Computed values

We ran r2SCAN+rVV10 on an M-phase (P21/c) HfO₂ (011) film with 5 layers of metal ions and vacuum on both sides (before adsorption) (remark: not checked against measurements) and found that its interplanar spacing of cation planes 1 and 2, indexed from the surface with the higher vacuum energy level is 2.078 Å, its interplanar spacing of cation planes 2 and 3, indexed from the surface with the higher vacuum energy level is 1.500 Å, its interplanar spacing of cation planes 3 and 4, indexed from the surface with the higher vacuum energy level is 2.258 Å and its interplanar spacing of cation planes 4 and 5, indexed from the surface with the higher vacuum energy level is 1.265 Å.

We ran r2SCAN+rVV10 on an unsupported (100) nanosheet comprising 6 cationic layers of antipolar Pbca-Hf₀.₅Zr₀.₅O₂ (orientation given for a 10.0 Å × 5.2 Å × 5.1 Å cell, alternating hafnium and zirconium planes, biaxial strain ε = +3%, bare surfaces) (remark: not checked against measurements) and found that its interlayer spacing between cation layers 1 and 2 (numbered from the surface, averaged over both faces) is 2.177 Å, its interlayer spacing between cation layers 2 and 3 (numbered from the surface, averaged over both faces) is 2.659 Å and its interlayer spacing between cation layers 3 and 4 (numbered from the surface, averaged over both faces) is 2.221 Å.

We ran r2SCAN+rVV10 on an M-phase (P21/c) ZrO₂ (111) film with 6 layers of metal ions and vacuum on both sides (before adsorption) (remark: not checked against measurements) and found that its interlayer spacing between cation layers 1 and 2 (numbered from the surface, averaged over both faces) is 2.833 Å, its interlayer spacing between cation layers 2 and 3 (numbered from the surface, averaged over both faces) is 2.845 Å and its interlayer spacing between cation layers 3 and 4 (numbered from the surface, averaged over both faces) is 2.844 Å.

We ran r2SCAN+rVV10 on an unsupported (101) thin film of I41/amd anatase TiO₂ with a thickness of 5 metal-atom layers (before adsorption) (remark: not checked against measurements) and found that its interlayer spacing between cation layers 1 and 2 (numbered from the surface, averaged over both faces) is 3.517 Å and its interlayer spacing between cation layers 2 and 3 (numbered from the surface, averaged over both faces) is 3.495 Å.